DFT results

At the transition-state theory on r2SCAN+rVV10 level, bis(ethylcyclopentadienyl)ruthenium adsorbed on a full inhibitor layer of aniline (bound by aniline + OH* → C6H6N* + H2O; 4.6 per nm²) on m-HfO2(-111) with surface hydroxyls present as bridging OH (2.3 nm⁻²) and terminal OH (2.3 nm⁻²) (A = 1.31 nm² per cell) (remark: not checked against measurements; with estimated vibrations) shows a common logarithm of k_des in s⁻¹ for the molecularly adsorbed species leaving intact at 150 °C of 12.1.
At the transition-state theory on optB88-vdW//r2SCAN+rVV10 level, tricarbonyl(trimethylenemethane)ruthenium adsorbed on a full inhibitor layer of 1,3-diisopropylimidazol-2-ylidene (bound by IiPr → IiPr*; 1.3 per nm²) on clean (111) surface of copper (A = 1.48 nm² per cell) (remark: not checked against measurements; with estimated vibrations) shows a common logarithm of k_des in s⁻¹ for the molecularly adsorbed species leaving intact at 150 °C of 11.2 and a common logarithm of k_des in s⁻¹ for the molecularly adsorbed species leaving intact at 250 °C of 12.5.